According to PBE+U, orthorhombic VCu$_{2}$InF$_{7}$ in Imma, orthorhombic has a largest spin moment on one atom of 2.670 μB.
At the DFT-r2SCAN level, tetragonal Ni$_{3}$Li$_{4}$O$_{3}$F$_{4}$ in I4/mmm, tetragonal shows a largest spin moment on one atom of 1.610 μB.
According to DFT-PBE, rhombohedral Fe$_{2}$LuO$_{4}$ in R$\bar{3}$m, rhombohedral (spins alternating (10-10) planes) has a largest spin moment on one atom of 3.639 μB.
According to DFT-PBE, MnHg2S3 in I-4m2 (+1.5% biaxial strain in the (100) plane, other dimensions held) has a largest spin moment on one atom of 4.337 μB.
According to PBE+U, rhombohedral IrMnBa$_{3}$O$_{6}$ in R$\bar{3}$c, rhombohedral has a largest spin moment on one atom of 4.510 μB.
At the HSEsol level, orthorhombic NbRuO$_{4}$ in Cmmm, orthorhombic (+0.8% uniaxial strain along [100]) shows a largest spin moment on one atom of 0.731 μB.
At the vdW-DF-cx level, orthorhombic TiMnO$_{2}$Br$_{2}$ in Pmm2, orthorhombic (on the lattice of MnZrO2Br2) shows a largest spin moment on one atom of 4.267 μB.
According to LAK, Pb2NiWO6 in Fm-3m has a largest spin moment on one atom of 1.728 μB.